formula & symmetry & method & result \\
\hline
Sb2O3 & P63mc & DFT-r2SCAN & CBM effective mass 0.45 m_e \\
carbon disulfide & P4$_{2}$/mnm & DFT (LDA) & mean atomic volume 23.0 Å^3/atom \\
Ti$_{2}$TaSi$_{3}$C$_{6}$ & P3m1 & DFT-PBEsol & mean atomic volume 11.8 Å^3/atom \\
Pd$_{3}$Rh & Pmmn & HSE12s & electronic DOS in a window of about ±0.2 eV centered on the Fermi energy 0.457 states/eV per atom; spin polarization ratio near the Fermi energy -67.69 %; maximum local spin moment 1.821 Bohr magnetons \\